{"compound": "orthorhombic MgCd₂Hg₂Se₅", "space_group": "Imm2", "method": "PBEsol", "remark": "without LO-TO splitting", "ω_max(Γ) [cm^-1]": 288}
{"compound": "rhombohedral Ga₅N₂P₂As", "space_group": "R3m", "method": "PBEsol", "remark": "without LO-TO splitting", "ω_max(Γ) [cm^-1]": 602}
{"compound": "orthorhombic In₃Al₂As₂P₃", "space_group": "Imm2", "method": "PBEsol", "remark": "without LO-TO splitting", "ω_max(Γ) [cm^-1]": 407}
{"compound": "monoclinic ordered Ga₀.₅Al₀.₅P", "space_group": "C2/m", "system": "external pressure of 0.5 GPa", "method": "PBEsol", "remark": "without LO-TO splitting", "ω_max(Γ) [cm^-1]": 466}
{"compound": "ZnSiSb2", "space_group": "I-42d", "method": "SevenNet-0+D3(BJ) (machine-learned potential)", "remark": "without LO-TO splitting", "ω_max(Γ) [cm^-1]": 322}
{"compound": "monoclinic SrZnP", "space_group": "C2/m", "system": "in the unit cell of CaZnP", "method": "HSE06", "remark": "without LO-TO splitting", "ω_max(Γ) [cm^-1]": 314}
{"compound": "Zr2TiSSe5", "space_group": "Cm", "system": "at 1 GPa", "method": "r2SCAN+D3(BJ)", "remark": "without LO-TO splitting", "ω_max(Γ) [cm^-1]": 321}
{"compound": "cubic MgYCo₄", "space_group": "F4̄3m", "method": "PBEsol", "remark": "without LO-TO splitting", "ω_max(Γ) [cm^-1]": 297}
{"compound": "trigonal SrLaZn₂Si₂", "space_group": "P3̄m1", "method": "MACE-MPA-0 (machine-learned potential)", "remark": "without LO-TO splitting", "ω_max(Γ) [cm^-1]": 266}
{"compound": "TiO₂-II", "system": "(001) biaxial strain, ε = -1%", "method": "PBEsol", "remark": "without LO-TO splitting", "ω_max(Γ) [cm^-1]": 818, "measured": "unstrained TiO2 (rutile, P42/mnm): highest zone-centre phonon = 826 cm⁻¹ (single crystal, B2g mode)"}
{"compound": "orthorhombic YMoN₃", "space_group": "Ama2", "method": "PET-OMat-S (machine-learned potential)", "remark": "without LO-TO splitting", "ω_max(Γ) [cm^-1]": 893}
{"compound": "MgCN2", "space_group": "P63/mmc", "system": "+1.5% shear strain between [1-100] and [11-20]", "method": "r2SCAN", "remark": "without LO-TO splitting", "ω_max(Γ) [cm^-1]": 2317}